1. SrPbZr2O6 (space group Pmm2), fixed SrPbTi2O6 cell: DFT-PBE mean electron mass 0.69 electron masses
2. Pb2Zn2STe3 (space group Pm): DFT-PBE mean electron mass 0.14 electron masses
3. Sc2InAl2N5 (space group Immm): DFT-PBEsol mean electron mass 0.65 electron masses
4. Sr2HfTiO6 (space group Fm-3m), +2.4% isotropic strain within the (001) plane: DFT-PBE mean electron mass 0.70 electron masses
5. CsLiTaNbO6 (space group R3m): DFT-PBEsol mean electron mass 1.01 electron masses
6. HfSi2C3 (space group P3m1): DFT (LDA) mean electron mass 0.69 electron masses
7. NaBBr4 (space group Cmcm): DFT-PBEsol mean electron mass 0.38 electron masses
8. ZrSiC2 (space group P3m1), P3m1-ordered, unlike-pair fraction 38%: GLLB-SC mean electron mass 0.41 electron masses
9. TiPtS4 (space group P2/m): GLLB-SC (remark: doubtful) mean electron mass 0.69 electron masses
10. cubic scandium oxide (space group Ia-3), strained +3.38% in shear between [001] and [110]: DFT-r2SCAN mean electron mass 1.17 electron masses
11. TiSiC2 (space group R3m), fixed ZrSiC2 cell: DFT-r2SCAN mean electron mass 0.74 electron masses
12. bismuth antimonate (space group Cmmm), fixed BiVO4 cell: DFT-r2SCAN mean electron mass 0.58 electron masses
13. Cu2GaInO4 (space group P-3m1): PBE+U mean electron mass 0.40 electron masses
14. AlScGaN3 (space group I4mm): DFT-PBE (remark: doubtful) mean electron mass 0.26 electron masses
15. CdZn5S5Se (space group P3m1): SCAN mean electron mass 0.17 electron masses
16. baddeleyite (zirconia), +1.5% isotropic strain within the (001) plane: BLYP (remark: doubtful) mean electron mass 1.54 electron masses
17. In2AlAs3 (space group Pm), uniaxial strain ε = -2.4% along [100]: DFT-r2SCAN mean electron mass 0.06 electron masses
18. Tl4V2O7 (space group P-3m1), +2% uniaxial strain along [1-100]: PW91 (remark: doubtful) mean electron mass 1.27 electron masses
19. LuScTa2O8 (space group Cm), uniaxial strain ε = -1% along [100]: DFT-r2SCAN mean electron mass 0.98 electron masses
20. titanium dioxide (space group P42/nmc), fixed HfO2 cell: mBJ mean electron mass 1.05 electron masses [experiment: unstrained TiO2 (anatase, I41/amd): electron mass 1 m_e (single crystal)]
21. Al2Si2O7 (space group Fd-3m), at 6 GPa: DFT-PBEsol mean electron mass 0.37 electron masses
22. Ti5Pt5Ge3Si2 (space group R3m), under biaxial strain of +2.4% in the (0001) plane, other dimensions fixed: DFT-PBEsol mean electron mass 0.57 electron masses
23. GaAlSb2 (space group Pmn21): DFT-PBE mean electron mass 0.03 electron masses
24. hexagonal Gd2O3 (space group P-3m1): DFT-PBEsol (remark: doubtful) mean electron mass 3.14 electron masses
25. 2H-tungsten diselenide: optB88-vdW mean electron mass 0.46 electron masses
26. WMo3S8 (space group P-6m2): rev-vdW-DF2 mean electron mass 0.62 electron masses
27. BeMnPCl (space group Cm): DFT (LDA) (remark: doubtful: the gap is so narrow that the bands may be inverted) mean electron mass 1.37 electron masses
28. Cu2InAlO4 (space group P2/m): DFT-PBEsol mean electron mass 0.58 electron masses
29. SrSnS2 (space group P21/c): DFT-r2SCAN mean electron mass 0.31 electron masses
30. LaSiGeTaO8 (space group I-4m2): AM05 (remark: doubtful) mean electron mass 2.06 electron masses
31. cubic perovskite yttrium orthoaluminate: TPSS mean electron mass 0.45 electron masses
32. W4S7Se (space group Pm), under uniaxial strain of +1% in the [010] direction, other dimensions fixed: PBE+D3(BJ) (remark: doubtful) mean electron mass 0.64 electron masses